Computed values

rutile (TiO₂), Cu on the Ti site, spin-polarized, total moment 5 μB at charge state +2 and 4 μB at charge state +1, not the lowest-energy structure but a metastable one at charge state +1 | HSE (remark: the same atoms are lower as another defect; depends on the cell's size; the host itself traps this carrier about as well) | (+/2+) CTL above the VBM: 0.36 eV | (+/2+) CTL below the CBM: 3.06 eV
SiH(NMe2)3 adsorbed on bare monoclinic HfO2(001), coverage 0.95 per nm², reacted: split into SiC4H13N2 (on Hf and O) and C2H6N (on Hf), 1 Si-N bond opened | rev-vdW-DF2//r2SCAN+rVV10 (remark: not checked against measurements; the surface is metastable, as it has a lower form; other products may be lower) | energy change on reactive adsorption of the gas-phase molecule (negative if exothermic): -2.87 eV
SiH(CH3)3 adsorbed on Ru(0001) precovered with 2.5 acac per nm², 1.59 nm² cell, acac: acetylacetonate | optB88-vdW//rev-vdW-DF2 (remark: the same calculation in rev-vdW-DF2 missed its lab check on clean surfaces; it may split as it lands; the clean surface's cell may differ in width) | change in adsorption energy relative to the clean surface (positive = weaker binding): -0.15 eV
reactant-side complex (gas-phase protolysis, W(CH₃)₄(OH)₂ + H₂O → W(CH₃)₃(OH)₃ + CH₄), spin singlet | ωB97X-D3(BJ) | entropy minus the summed entropies of the isolated reactants, all at 1 bar and 298 K: -120.8 J/(mol K) | total Hirshfeld charge of the reactant 1 fragment: -0.10 e
GeO₂(110) (rutile, initially clean) following 1:2 O-to-Br exchange of 2.8 O/nm², 1.07 nm² surface cell | rev-vdW-DF2//r2SCAN+rVV10 (remark: sensitive to the slab's thickness) | vacuum potential energy step change from the unmodified surface, relative to the deep-slab potential: -0.28 eV
TiSi₂ (P6₂22), C40, tension ∥ [0001], all other σij = 0 | r²SCAN | true stress σ at a tensile strain of 1%: 3.93 GPa | true stress σ at a tensile strain of 2.5%: 9.39 GPa | true stress σ at a tensile strain of 5%: 17.2 GPa | true stress σ at a tensile strain of 7.5%: 23.5 GPa | true stress σ at a tensile strain of 10%: 28.2 GPa
one Pb atom on substrate-free monolayer 1H-MoSe₂ with a Mo-centred vacancy including three of its first-shell Se atoms (cut from the top face) | HSE06+rVV10 on r2SCAN+rVV10 geometries (remark: the same calculation in r2SCAN+rVV10 missed its lab check) | adsorption energy at the most stable site, relative to the isolated atom (positive = bound): 3.43 eV | transition-state energy for penetration relative to the free atom: -2.33 eV | energy of the lowest-energy site referenced to the adatom on the pristine sheet: -2.35 eV | transition-state energy for passing through the sheet, relative to an adatom on the pristine sheet: -1.26 eV
rhombohedral LaAlO3 (R-3c), Mg on Al's site next to Sr on La's site, in its lowest form at each charge | HSE (remark: rough, as the host's stress is far from linear; not checked against measurements) | lowest eigenvalue of the elastic dipole tensor in charge state 0 (positive for lattice expansion): 7.4 eV | middle principal value of the elastic dipole tensor Pij at q = 0 (positive = expands the crystal): 18.3 eV | largest principal value of the elastic dipole tensor in charge state 0 (positive for lattice expansion): 20.5 eV
amorphous InZnO_x (In/Zn = 1/2), Zn atom (bonded to 4 O; 2.94 Å from the defect) at an O vacancy with one H 2.9 Å away (charge -1; as H on metal; the missing O was bonded to 4 Zn; the metals nearest to the vacant site are Zn at 1.5 Å, Zn at 1.6 Å, Zn at 1.8 Å, Zn at 2.3 Å and Zn at 3.2 Å) | HSE06 on r2SCAN geometries (remark: such values missed their lab check; a learned potential made the glass; it may ionize in a larger cell; metals trap two of the electrons, and in HSE06 such forms are almost never as stable as charge +1) | ⁶⁷Zn C_Q: 34.7 MHz
the gas-phase dissociative electron attachment e⁻ + Hf(NMe2)3(O2CH) → Hf(NMe2)3⁻ + O2CH | ωB97M-V//ωB97X-D3(BJ) (remark: not checked against measurements) | 0 K thermochemical limit for the reaction: 5.94 eV
InGaZnO4 (P2/m), Ga on Zn's site next to a vacancy of In, with its cations ordered, on the In site with 6 O neighbours at a mean 2.19 Å, net spin 1 μB at charge +1 and 2 μB at charge 0, in a metastable form at charge +1 | HSE (remark: may be a broken-symmetry spin state; one charge is never the lowest (negative U); the same atoms are lower as another defect; such energies were too low in their lab check) | vertical emission energy for radiative electron capture at charge state +1: 1.29 eV | E_abs for hole photoemission to the valence band from q = +1 (vertical): 1.73 eV
zircon-type HfSiO₄, Be on the Si site | HSE | zero-phonon line energy E_ZPL for capture of an electron by the defect with charge -1: 5.54 eV | Franck-Condon shift dFC for capture of an electron by a center of charge -1: 1.48 eV | average phonon energy ⟨ħω⟩ for electron trapping at a defect of charge -1: 64 meV | lower-bound Huang-Rhys factor for capture of an electron by the defect with charge -1: 23.3 | classical nonradiative multiphonon (NMP) barrier for electron capture in charge state -1: 2.78 eV | photoluminescence peak energy for radiative recombination of a conduction-band electron with the defect in charge state -1: 4.06 eV
bare Cu₂O(111) surface, C atom (in CH3AlCl; bonded to 3 H and Al) of reacted AlMe2Cl (split into CH3AlCl (on Cu and O) and CH3O (with O from the slab, with no bond to the surface)), 0.81 nm⁻² coverage | r2SCAN on r2SCAN+rVV10 geometries (remark: another termination may be more stable; the surface is metastable, as it has a lower form; other products may be lower) | Q_Bader of C (ground state): -0.72 e | Bader charge on core-ionised C, counting the hole's positive charge: -1.38 e | Bader electrons gained by the adsorbate upon core-hole creation (overestimates the charge transfer): 0.14
NbAl₃ (I4/mmm), vacancy-mediated migration of Co, replacing aluminum, with an aluminum-site vacancy as its partner | r²SCAN | Bader charge of Co in the lowest-energy configuration: -0.86 e | Co magnetic moment in the lowest-energy configuration: 1.75 μB | defect relaxation volume in the ground state: -4.5 Å³ | nearest cobalt-aluminum separation in the lowest-energy state: 2.67 angstrom | nearest cobalt-niobium separation in the lowest-energy state: 2.85 angstrom
β-Si₃N₄(0001) functionalized with NH₂ at 6.0/nm² and NH at 6.0/nm², band of the rock of CH3 bonded to C (mixed with the rock of CH3 bonded to N; one mode per cell) at the reacting site after the step N-Hf(NH2)(NEtMe)2* + NH3 → N-Hf(NH2)2(NEtMe)* + HNEtMe (earlier: Hf(NEtMe)4 binds at N-H and loses NEtMe as HNEtMe, then NH3 replaces the grafted group's NEtMe with NH2, releasing HNEtMe), cell area 1.5 nm² | rev-vdW-DF2 (remark: such values missed their lab check in r2SCAN+rVV10; the product may have lower forms) | harmonic normal-mode frequency: 1057 cm-1
SiO₂(101) surface (α-cristobalite) bearing 4.9 OH/nm² as single silanols, reaction O-GaEt2* + O3 → O-GaEt(CH2CH2-OOOH)* (oxidant's insertion; following O-H* + GaEt3 → O-GaEt2* + C2H6; the grafted Ga is bonded to one O and one OH of the surface), 1.63 nm² surface cell | transition-state theory on ωB97M-V//r2SCAN+rVV10 (remark: not checked against measurements; a higher saddle may lie on the way; a lower path may exist; one determinant describes ozone poorly) | log10 of the reaction rate per free site in s⁻¹ from the gas at 1 Torr and 100 °C: -2.7 | log10 of the reaction rate per free site in s⁻¹ from the gas at 1 Torr and 200 °C: -1.8 | log10 of the reaction rate per free site in s⁻¹ from the gas at 1 Torr and 300 °C: -1.1 | log10 of the reaction rate per free site in s⁻¹ from the gas at 1 Torr and 400 °C: -0.6